Calculated properties

near-interface V_O for SiO₂ on polar 4H-SiC faces, model 4, 3.3 Å into the amorphous SiO2 from interface 1, the Si face, (0001), of 4H-SiC against SiO2, total charge 0, reaction: Si-Si + a free H atom → Si• + H-Si, or a bridge of H by HSE06 (remark: one path at one site in one model; may include a change elsewhere in the stack; the start is hardly a minimum; not checked against measurements) → energy of the initial state relative to the neutral site alone and an isolated H atom 0.04 eV